DFT results

We ran HSE06 on monoclinic ordered CdSiAs$_{0.5}$P$_{1.5}$ in C2 and found that its average Si-site bond length (4 nearest neighbors) is 2.282 angstrom.

We ran r2SCAN on tetragonal YLaO$_2$H$_2$ in P$\bar{4}$m2 (superlattice, 1/1 stacking) and found that its mean atomic volume is 14 Å3/atom.

When Cd2Zn2S3Se in P3m1 is calculated with HSE06, the computed minimum direct band gap is 1.843 eV.

We ran r2SCAN on monoclinic CaCdBa$_2$Se$_4$ in P2/m and found that its hole effective mass (harmonic mean over directions) is 0.485 m_e.

We ran PBEsol on tetragonal Ir$_3$MoTi$_4$ in P4/mmm and found that its ΔE$_f$ is -0.7 eV atom⁻¹.

We ran PBEsol on monoclinic ordered Mg$_{0.5}$Hg$_{0.5}$O in C2/c and found that its bulk modulus K is 99 GPa.

When rhombohedral Hf$_3$Sb$_2$ in R$\bar{3}$m is calculated with PBEsol (remark: without LO-TO splitting), the highest phonon wavenumber at q = 0 (without LO–TO splitting) is 195 cm^-1.

When tetragonal AgPtSrGe$_2$ in I$\bar{4}$m2 is calculated with PBEsol, the elastic tensor component C$_{33}$ is 131.8 GPa, the elastic tensor component C$_{44}$ is 38.24 GPa, the Hill-averaged Poisson ratio is 0.326, the longitudinal wave speed c$_L$ in a polycrystal is 3.851 km/s, the isotropic aggregate V$_S$ is 1.958 km/s and the elastic Debye temperature θ$_D$ is 240.2 K.

When triclinic Cr$_2$MnSe$_4$ in P$\bar{1}$ is calculated with PET-OMat-S (machine-learned potential) (remark: doubtful), the mean atomic volume is 20 Å3/atom.

We ran PBEsol on Sr4InGa5Si2 in Imm2 and found that its bulk modulus K is 48 GPa.

We ran r2SCAN on Sr2CuAgP2 in P-6m2 and found that its theoretical density is 5.111 g cm⁻³, its average distance from each atom to its closest neighbor is 2.718 angstrom, its lattice parameter a is 4.272 angstrom, its c lattice constant is 8.398 angstrom and its average Cu-site bond length (3 nearest neighbors) is 2.467 angstrom.

When TiInSi in Cmcm is calculated with HSE06, the ΔE$_f$ is -0.3 eV atom⁻¹.

We ran r2SCAN on tetragonal PtCaBN in P4/nmm and found that its bulk modulus K is 151 GPa.

When monoclinic Ga$_3$InNAs$_3$ in Pm is calculated with MS-PBEl, the ΔE$_f$ is -0.1 eV atom⁻¹.

We ran SCAN+rVV10 on rhombohedral TiIn$_2$ZnO$_6$ in R3 (uniaxial [0001] strain of -3%) and found that its mean atomic volume is 11 Å3/atom.

When SrCaTe2 in P4/mmm is calculated with M11, the computed minimum direct band gap is 6.752 eV.